First-principles data

Calculations on trigonal Al2Cu3FeHf2 (space group P3m1) with r2SCAN + SOC yield a magnetic anisotropy constant of 0.33 MJ/m³ and a magnetic anisotropy energy of 0.25 meV per magnetic atom.
With DFT (r2SCAN), we obtain for orthorhombic TlMg5Sc6 (space group Cmmm) a mean Bader basin volume (Sc) of 17.1 Å³, a mean Bader basin volume (Mg) of 26.0 Å³ and a mean Bader basin volume (Tl) of 43.6 Å³.
With DFT (r2SCAN), we obtain for orthorhombic Al5Zr2Si (space group Pbam) a formation energy of -0.43 eV/atom.
With r2SCAN+U+rVV10, we obtain for triclinic Mn2H2I7 (space group P1) a states at Fermi level with spin-orbit coupling of 0.31 per eV per atom.